bare (110)-oriented molybdenum surface, Cl atom (in Cl3Ta; bonded to Ta, and to 2 Mo of the surface) of reacted TaCl5 (split into Cl3Ta (on Mo) and 2 × Cl (on Mo)), coverage 0.89 per nm² by PBEsol ΔSCF on r2SCAN+rVV10 geometries (remark: not checked against measurements; other products may be lower) => Cl 2p3/2 BE shift (adsorbate-free surface's work function added, ref. average of the inequivalent Ta-bonded Cl atoms in TaCl5 gas) -1.69 eV
clean m-HfO2(-111), Cl atom (bonded to Si, and to Hf of the surface; one of 2 alike) of intact adsorbed SiCl4, coverage 0.76 per nm² by PBEsol ΔSCF on r2SCAN+rVV10 geometries (remark: not checked against measurements; at best metastable, as a reacted form is lower) => Cl 2p3/2 CLS vs. Si-bonded Cl in gas-phase SiCl4 -2.27 eV
α-quartz SiO2(0001) surface at a geminal hydroxyl coverage of 9.7 nm⁻², Cl atom (bonded to B; one of 3 alike) of intact adsorbed BCl3, coverage 0.70 per nm² by PBEsol ΔSCF on r2SCAN+rVV10 geometries (remark: not checked against measurements) => Cl 2p3/2 CLS vs. B-bonded Cl in gas-phase BCl3 -2.01 eV
amorphous Al2O3 with 7.2 F per nm², Cl atom (bonded to Al of the surface) of reacted BCl3 (split into BCl2 (on O) and Cl (on Al)), coverage 0.90 per nm² by HSE06 ΔSCF on r2SCAN+rVV10 geometries (remark: not checked against measurements; one small patch, and a learned potential made the glass; the surface is metastable, as it has a lower form; other products may be lower) => Cl 2p3/2 CLS vs. B-bonded Cl in gas-phase BCl3 -1.52 eV